Calculated properties

| Compound | Symmetry | System | Method | Remark | Highest optical phonon frequency at Γ [cm⁻¹] |
|---|---|---|---|---|---|
| GaInN2 | P3m1 | at 0.5 GPa | vdW-DF2 | without LO-TO splitting | 565 |
| Cu4NH | P-43m | - | PBE+D3 | without LO-TO splitting | 1345 |
| MoSi2-type Hf2Cu | I4/mmm | +2.4% uniaxial strain along [001], other dimensions held | GGA-PBEsol | without LO-TO splitting | 154 |
| BiIO2Sr | Cmcm, No. 63 | - | GGA-PBEsol | without LO-TO splitting | 522 |